r2SCAN+rVV10 run on Tl3NbSe4 (I-43m) finished: ρ_calc = 6.99 g/cm³, energy relative to competing phases = -43 meV atom⁻¹, crystal binding energy relative to isolated atoms = 3.76 eV atom⁻¹
rev-vdW-DF2 run on CaZr2O2N2 (R-3m) finished: ρ_calc = 4.60 g/cm³, energy relative to competing phases = 36 meV atom⁻¹
r2SCAN run on TaIrGe (F-43m) finished: ρ_calc = 13.82 g/cm³, energy relative to competing phases = -190 meV atom⁻¹, crystal binding energy relative to isolated atoms = 7.02 eV atom⁻¹
r2SCAN run on ZnCo2S4 (Fd-3m) finished: ρ_calc = 4.70 g/cm³, energy relative to competing phases = 5 meV atom⁻¹, crystal binding energy relative to isolated atoms = 3.89 eV atom⁻¹
r2SCAN run on Tl4CaO3 (R-3m) finished: ρ_calc = 8.86 g/cm³, energy relative to competing phases = 2 meV atom⁻¹, crystal binding energy relative to isolated atoms = 3.68 eV atom⁻¹
r2SCAN+rVV10 run on Na3Nb3MoTe8 (P6_3/mmc) finished: ρ_calc = 6.24 g/cm³, energy relative to competing phases = 19 meV atom⁻¹, crystal binding energy relative to isolated atoms = 3.99 eV atom⁻¹
r2SCAN run on WSb2O6 (Pc) finished: ρ_calc = 6.77 g/cm³, energy relative to competing phases = -22 meV atom⁻¹, crystal binding energy relative to isolated atoms = 5.18 eV atom⁻¹; vs measured: WSb2O6 (tungstibite, P21212): density = 6.9 g/cm³ (single crystal)
r2SCAN run on K2SrSnSeS3 (Cc) finished: ρ_calc = 3.34 g/cm³, energy relative to competing phases = 21 meV atom⁻¹, crystal binding energy relative to isolated atoms = 3.68 eV atom⁻¹
r2SCAN+rVV10 run on Tl2ReTcS4 (P1) finished: ρ_calc = 7.20 g/cm³, energy relative to competing phases = 22 meV atom⁻¹, crystal binding energy relative to isolated atoms = 4.54 eV atom⁻¹
r2SCAN run on Mo2IrB6 (Cmcm) finished: ρ_calc = 8.89 g/cm³, energy relative to competing phases = -11 meV atom⁻¹, crystal binding energy relative to isolated atoms = 6.54 eV atom⁻¹, total DOS at the Fermi energy = 0.21 per eV per atom
r2SCAN+rVV10 run on Cu2CdP8 (P2_1/c) finished: ρ_calc = 4.12 g/cm³, energy relative to competing phases = 23 meV atom⁻¹, crystal binding energy relative to isolated atoms = 3.59 eV atom⁻¹
r2SCAN run on Ca2Cu9Au (Pmm2) finished: ρ_calc = 7.66 g/cm³, crystal binding energy relative to isolated atoms = 3.72 eV atom⁻¹, total DOS at the Fermi energy = 0.344 per eV per atom
PBEsol run on Cs2Ag3 (P-3m1) finished: ρ_calc = 4.53 g/cm³, energy relative to competing phases = 40 meV atom⁻¹, total DOS at the Fermi energy = 0.53 per eV per atom
r2SCAN+rVV10 run on HgWS2 (P-6m2) finished: ρ_calc = 9.33 g/cm³, energy relative to competing phases = 17 meV atom⁻¹, crystal binding energy relative to isolated atoms = 4.49 eV atom⁻¹
r2SCAN+rVV10 run on Nb2Se9 (P-1) finished: ρ_calc = 5.21 g/cm³, energy relative to competing phases = -6 meV atom⁻¹, crystal binding energy relative to isolated atoms = 4.03 eV atom⁻¹
r2SCAN+rVV10 run on CdGa4Bi4S (R3m) finished: ρ_calc = 6.92 g/cm³, energy relative to competing phases = 23 meV atom⁻¹, crystal binding energy relative to isolated atoms = 2.81 eV atom⁻¹, total DOS at the Fermi energy = 0.02 per eV per atom
r2SCAN run on antiperovskite Sc3InB (Pm-3m) finished: ρ_calc = 4.22 g/cm³, energy relative to competing phases = 83 meV atom⁻¹, crystal binding energy relative to isolated atoms = 4.62 eV atom⁻¹, total DOS at the Fermi energy = 0.83 per eV per atom
revTPSS run on KAgGeS3 (Pc) finished: ρ_calc = 3.47 g/cm³
r2SCAN run on CrMnSi4 (P6_222) finished: ρ_calc = 5.25 g/cm³, energy relative to competing phases = 71 meV atom⁻¹, crystal binding energy relative to isolated atoms = 4.41 eV atom⁻¹, total DOS at the Fermi energy = 0.19 per eV per atom
r2SCAN+rVV10 run on BiV3O9 (C2/m) finished: ρ_calc = 5.14 g/cm³, energy relative to competing phases = 34 meV atom⁻¹, crystal binding energy relative to isolated atoms = 5.60 eV atom⁻¹
r2SCAN run on CsGaP (Immm) finished: ρ_calc = 3.91 g/cm³, crystal binding energy relative to isolated atoms = 2.79 eV atom⁻¹, total DOS at the Fermi energy = 0.276 per eV per atom
r2SCAN run on TaBeB (P6_3/mmc) finished: ρ_calc = 11.26 g/cm³, energy relative to competing phases = 18 meV atom⁻¹, crystal binding energy relative to isolated atoms = 6.66 eV atom⁻¹, total DOS at the Fermi energy = 0.08 per eV per atom
r2SCAN run on Hf3Ni3AlGeAs (C2221) finished: ρ_calc = 9.85 g/cm³, crystal binding energy relative to isolated atoms = 5.59 eV atom⁻¹
r2SCAN run on TiTaWRe (F-43m) finished: ρ_calc = 15.61 g/cm³, energy relative to competing phases = 73 meV atom⁻¹, crystal binding energy relative to isolated atoms = 7.28 eV atom⁻¹, total DOS at the Fermi energy = 0.83 per eV per atom
r2SCAN run on La3ScAlS7 (P63) finished: ρ_calc = 4.18 g/cm³, energy relative to competing phases = 37 meV atom⁻¹, crystal binding energy relative to isolated atoms = 5.54 eV atom⁻¹, total DOS at the Fermi energy = 0.33 per eV per atom
r2SCAN run on 4H-GaN finished: ρ_calc = 6.11 g/cm³, energy relative to competing phases = -642 meV atom⁻¹, crystal binding energy relative to isolated atoms = 4.46 eV atom⁻¹; vs measured: GaN (wurtzite, P63mc): density = 6.15 g/cm³, cohesive energy = 4.48 eV per atom
HSE06 run on Li2ScMgSnSb (R3m) finished: ρ_calc = 3.98 g/cm³, energy relative to competing phases = 102 meV atom⁻¹
r2SCAN+U run on Mg4NiO5 (P6_3/mmc) finished: ρ_calc = 4.22 g/cm³, energy relative to competing phases = 43 meV atom⁻¹
r2SCAN run on RbGeF3 (Pna2_1) finished: ρ_calc = 3.65 g/cm³, energy relative to competing phases = 73 meV atom⁻¹, crystal binding energy relative to isolated atoms = 4.08 eV atom⁻¹
r2SCAN run on La2Si2As2P3H (P2_1) finished: ρ_calc = 4.51 g/cm³, energy relative to competing phases = 11 meV atom⁻¹, crystal binding energy relative to isolated atoms = 4.38 eV atom⁻¹
r2SCAN+rVV10 run on Al2RhTa3O6F12 (P-3) finished: ρ_calc = 5.83 g/cm³, energy relative to competing phases = 84 meV atom⁻¹, crystal binding energy relative to isolated atoms = 5.94 eV atom⁻¹
r2SCAN run on Tl2Ti2O7 (P2_12_12_1) finished: ρ_calc = 7.81 g/cm³, energy relative to competing phases = 57 meV atom⁻¹, crystal binding energy relative to isolated atoms = 5.16 eV atom⁻¹